{"formula": "fluorinated monoclinic HfO2(-111) surface at a F coverage of 18.3 nm⁻²", "case": "ligand transfer F* + Al(C2H5)3 → C2H5* + AlF(C2H5)2, which hands C2H5 to a top Hf atom (originally bonded to 5 F and 3 O), 1.31 nm² cell", "xc": "r2SCAN+rVV10", "remark": "the starting site has a lower form; the surface is metastable, as it has a lower form", "carbon-hafnium distance in the transition-state geometry, for the bond that forms [Å]": 2.35, "aluminum-fluorine distance in the transition-state geometry, for the bond that forms [Å]": 1.77, "Al-C separation at the saddle point (bond broken in the reaction) [Å]": 2.47, "F-Hf separation at the saddle point (bond broken in the reaction) [Å]": 2.11, "lower bound on ν‡, the imaginary frequency at the saddle point [cm-1]": 76}